## gaseous SnF4(NH3)⁻, doublet, anion of: amminetetrafluorotin
ωB97X-D3(BJ) results
largest F-Sn-N angle: 167 degrees